DFT results

| Crystal | System | Functional | Remark | Area-normalized excess energy ΔE/2A (average of both faces, relative to the crystal and free HF and H2O at 0 K) [J m⁻²] | Energy measured from bulk monoclinic (P21/c) and reservoirs of free HF and H2O at 0 K [meV per cation] |
|---|---|---|---|---|---|
| substrate-free HfO2 film 6 cation layers thick, cut parallel to the (001) plane of the tetragonal P42/nmc crystal | indexed on a 3.6 × 3.6 × 5.2 Å cell, with 1 × (O replaced by 2 F) on each face per 25 Å² cell | r2SCAN+rVV10 | not checked against measurements; the film left that phase as it relaxed, and what it became depends on the search | -0.180 | 80.1 |